Computed values

* (001) facet of monoclinic HfO2 hydroxylated to 7.6 bridging OH sites per nm², band of the antisymmetric Hf-O stretch of O bonded to two Hf and Mo (mixed with the antisymmetric Mo-O stretch of O bonded to two Hf and Mo; the higher in wavenumber of 2 such; one mode per cell) at the reacting site after the step O-H* + O-MoO2Cl* → (O)2MoO2* + HCl (earlier: MoO2Cl2 binds at O-H and loses Cl as HCl), cell area 1.1 nm²: DFT (PBEsol) (remark: the product may have lower forms) avg. bond length (stretching bonds) 2.104 Å
* bare Mo(110), band of the Al-C stretch of CH3 bonded to Al (one mode per cell) at the reacting site after the step AlHMe2 → AlMe2* + H*, 1.1 nm² cell: rev-vdW-DF2 (remark: the product may have lower forms) avg. bond length (stretching bonds) 1.967 Å
* β-Si3N4(0001) covered with NH2 (6.0 nm⁻²) and NH (6.0 nm⁻²), band of the symmetric Si-O stretch of O bonded to C and Si (mixed with the Si-C stretch of CH2 bonded to C and Si; skeletal bend at Si bonded to C, N and two O; the higher in wavenumber of 2 such; one mode per cell) at the reacting site after the step N-H* + Si(nPr)(OMe)3 → N-Si(nPr)(OMe)2* + MeOH, cell area 1.5 nm²: rev-vdW-DF2 (remark: the product may have lower forms) avg. bond length (stretching bonds) 1.671 Å
* alpha-cristobalite SiO2 (101) surface carrying 4.9 × 10¹⁴ single silanols/cm², band of the O-H stretch of OH bonded to Si (one mode per cell) at the reacting site after the step O-HfCl3* + H → O-HfCl2* + HCl (earlier: HfCl4 binds at O-H and loses Cl as HCl), cell area 1.6 nm²: r2SCAN+rVV10 (remark: the product may have lower forms) avg. bond length (stretching bonds) 0.961 Å, Cartesian interatomic force constant along the bond 50.0 eV/Å²
* AlN(10-10) surface with each top-layer Al capped by one NH2 and each top-layer N by one H, band of the antisymmetric N-C stretch of CH3 bonded to N (mixed with the rock of CH3 bonded to N; the lower in wavenumber of 2 such; one mode per cell) at the reacting site after the step N-H* + Hf(NMe2)4 → N-Hf(NMe2)3* + HNMe2, cell area 0.9 nm²: DFT (PBEsol) (remark: the product may have lower forms) avg. bond length (stretching bonds) 1.448 Å
* bare Rh(111) surface, band of the symmetric C-H stretch of CH3 bonded to O (one mode per cell) at the reacting site before the step OMe* + H* → MeOH (earlier: MeOH dissociates at a bond to H), cell area 1.0 nm²: DFT (PBEsol) avg. bond length (stretching bonds) 1.104 Å
* amorphous InGaZnO4 with 6.9 OH/nm², band of the Si-H stretch of SiH2 bonded to N and O (the lower in wavenumber of 2 such; one mode per cell) at the reacting site before the step O-H* + O-SiH2(NHtBu)* → (O)2SiH2* + tBuNH2 (earlier: SiH2(NHtBu)2 binds at O-H and loses NHtBu as tBuNH2), cell area 1.2 nm²: rev-vdW-DF2 (remark: one small patch, and a learned potential made the glass) avg. bond length (stretching bonds) 1.501 Å
* Ir(111) with a (2×2) O adlayer at quarter-monolayer coverage in fcc hollows, band of the C-H stretch of CH bonded to two C and Ru (the lower in wavenumber of 2 such; one mode per cell) at the reacting site after the step Ru(EtCp)2 → C14H17Ru* + H* (Ru(EtCp)2 dissociates at a C-H bond of an ethyl's CH3), cell area 1.0 nm²: DFT (PBEsol) (remark: the product may have lower forms) avg. bond length (stretching bonds) 1.096 Å
* Si(100)-(2×1):H,OH (one of each per dimer, OH at the same end of every dimer in a row), band of the Si-H stretch of SiH bonded to three Si (one mode per cell) at the reacting site after the step O-H* + O-HfCl3* → (O)2HfCl2* + HCl (earlier: HfCl4 binds at O-H and loses Cl as HCl), cell area 1.2 nm²: rev-vdW-DF2 (remark: the product may have lower forms) avg. bond length (stretching bonds) 1.506 Å
* OH-terminated α-Al2O3(0001) with 15.3 bridging OH nm⁻², band of the O-H stretch of OH bonded to two Al (the higher in wavenumber of 2 such; 3 modes per cell) at the reacting site before the step Ru(dmbd)(CO)3 → Ru(dmbd)(CO)2* + CO (dmbd = 2,3-dimethylbutadiene), cell area 1.4 nm²: r2SCAN+rVV10 avg. bond length (stretching bonds) 0.957 Å, Cartesian interatomic force constant along the bond 51.1 eV/Å²
* TiN(111) with one monolayer of O continuing the lattice at the next N sites, every third O carrying H, band of the antisymmetric Mo-O stretch of O bonded to Mo (one mode per cell) at the reacting site after the step O-H* + MoO2Cl2 → O-MoO2Cl* + HCl, cell area 0.9 nm²: rev-vdW-DF2 (remark: an idealized termination; the product may have lower forms) avg. bond length (stretching bonds) 1.715 Å
* bare Ru(0001) surface, band of the Si-H stretch of SiH bonded to three Ru (one mode per cell) at the reacting site before the step SiH3* → SiH2* + H* (earlier: SiH4 dissociates at its bond to H), cell area 1.0 nm²: DFT (PBEsol) (remark: other bonds also changed, which the equation doesn't show) avg. bond length (stretching bonds) 1.497 Å